derived from the RPA on formation and cohesion (on r2SCAN's orbitals) gives rock salt yttrium bismuthide a formation energy of a compound per Bi atom by the RPA of -2.20 eV.